Calculated properties

When the lead tin oxide Pb3SnO [Pm-3m, no. 221] is calculated with r2SCAN, the density is 9.771 g/cm³, the mean distance to the nearest neighbour is 2.732 Å, the lattice constant a is 5.047 Å and the mean distance from Pb to its 2 nearest neighbours is 2.523 Å.